We ran HSE06 on ordered Na0.5Li0.5S (P63/mmc) ((0001) biaxial strain, ε = +1.5%) and found that its calculated min. direct gap is 2.124 eV.

Measurements on unstrained HfSiO4 (amorphous) find a band gap of 6.0 eV. We ran r²SCAN+SOC on hafnium silicate (HfSiO4) (F-43m) (-3.6% [111] uniaxial strain, lateral dimensions fixed) and found that its calculated VBM–CBM gap is 5.34 eV.

We ran SevenNet-l3i5 (machine-learned potential) on SnPbFe3 (R-3m) ([0001]–[1-100] shear strain: +3.6%) and found that its E(ε) − E(0) is 1.613 meV/atom and its shear stress τ is 0.844 GPa.

We ran EAM (force field) on Fe2CoCu (Cmcm) and found that its volume per atom is 11.7 Å³ per atom.